Simulation summary

When HfZr3C2N2 (Cm) (+1.5% biaxial strain in the (100) plane) is calculated with DFT (PBE), the mean density of states in a window of roughly ±0.2 eV centred on EF is 0.265 states/eV per atom, the E_strain is 8.510 meV/atom and the ⟨σ∥⟩ (tension positive) is 7.241 GPa.

When NiAu (C2/m) (-3% (100) biaxial strain) is calculated with DFT (PBE), the magnetization M is 0.2 Bohr magnetons per atom.

We ran DFT (PBE) on BeTaMoNi3 (P-3m1) and found that its magnetization M is 0.0 Bohr magnetons per atom.

When Sn3Ge4Si3 (Cm) is calculated with GFN1-xTB (tight binding), the lowest optical phonon frequency at Γ (imaginary shown as negative) is 32.13 cm^-1.

We ran DFT (PBEsol) on Sr2RuNbO6 (I4/m) (+1.6% (001) biaxial strain) and found that its lattice parameter along the a axis is 5.666 Å, its c is 7.869 Å, its density ρ is 6.117 g/cm³, its mean nearest-neighbour distance is 2.122 Å, its shortest Ru nearest-neighbour distance is 1.977 Å and its longest Ru–neighbour distance in the first coordination sphere is 2.022 Å.

When alpha-SrSi2 ((001)-plane biaxial strain: +2.25%, cell clamped out of plane) is calculated with SevenNet-0 (machine-learned potential) (remark: without LO-TO splitting), the highest optical phonon frequency at Γ is 298 cm^-1.

When Sr2Ir2O5 (P4/mmm) is calculated with DFT (PBEsol), the lattice parameter along the a axis is 5.567 Å, the c is 3.905 Å, the density ρ is 8.777 g/cm³ and the mean nearest-neighbour distance is 2.138 Å.

We ran DFT (PBE) on HfGeO4 (P-4m2) and found that its effective mass of electrons is 0.23 m0.

When ordered Sn0.5Ge2.5N4 (Pm) is calculated with DFT (PBEsol) (remark: doubtful), the directional harmonic mean hole mass ⟨1/mh*⟩⁻¹ is 4.629 m0.

When PbTaNb2O6 (Amm2) is calculated with DFT (r2SCAN) (remark: doubtful: it includes the strain energy of another functional's geometry), the formation energy per atom is -2.1 eV atom⁻¹.

When SiO2 (P6222) is calculated with MACE-MPA-0 (machine-learned potential), the ΔE relative to P41212 is 12.18 meV/atom.

When trigonal Se (P3221) (+0.8% (0001) biaxial strain) is calculated with optB88-vdW, the E_strain is 0.169 meV/atom and the ⟨σ∥⟩ (tension positive) is 0.205 GPa.